G0W0@ωB97X-D3(BJ)//ωB97X-D3(BJ) run on gaseous SiMe(NHMe), name: methyl(methylamido)silicon (remark: not checked against measurements) finished: binding energy of occupied level 10 (counted from the highest, with levels of like energy grouped) = 21.8 eV, binding energy of occupied level 11 (counted from the highest, with levels of like energy grouped) = 22.5 eV, binding energy of occupied level 12 (counted from the highest, with levels of like energy grouped) = 27.5 eV
G0W0@ωB97X-D3(BJ)//ωB97X-D3(BJ) run on gaseous Se(vinyl)Cl, name: chloro(vinyl)selenium (remark: not checked against measurements) finished: binding energy of occupied level 10 (counted from the highest, with levels of like energy grouped) = 22.0 eV, binding energy of occupied level 11 (counted from the highest, with levels of like energy grouped) = 24.8 eV, binding energy of occupied level 12 (counted from the highest, with levels of like energy grouped) = 26.4 eV
G0W0@ωB97X-D3(BJ)//ωB97X-D3(BJ) run on gaseous CHF2I, name: difluoroiodomethane (remark: not checked against measurements) finished: binding energy of occupied level 10 (counted from the highest, with levels of like energy grouped) = 21.8 eV, binding energy of occupied level 11 (counted from the highest, with levels of like energy grouped) = 24.2 eV, binding energy of occupied level 12 (counted from the highest, with levels of like energy grouped) = 38.2 eV, binding energy of occupied level 13 (counted from the highest, with levels of like energy grouped) = 39.9 eV
G0W0@ωB97X-D3(BJ)//ωB97X-D3(BJ) run on gaseous GeCl2I2, name: dichlorodiiodogermane (remark: not checked against measurements) finished: binding energy of occupied level 10 (counted from the highest, with levels of like energy grouped) = 21.8 eV, binding energy of occupied level 11 (counted from the highest, with levels of like energy grouped) = 22.4 eV, binding energy of occupied level 12 (counted from the highest, with levels of like energy grouped) = 25.3 eV, binding energy of occupied level 13 (counted from the highest, with levels of like energy grouped) = 26.1 eV
G0W0@ωB97X-D3(BJ)//ωB97X-D3(BJ) run on gaseous AsO2Br, name: bromodioxoarsenic (remark: not checked against measurements) finished: binding energy of occupied level 10 (counted from the highest, with levels of like energy grouped) = 26.1 eV, binding energy of occupied level 11 (counted from the highest, with levels of like energy grouped) = 29.9 eV, binding energy of occupied level 12 (counted from the highest, with levels of like energy grouped) = 31.3 eV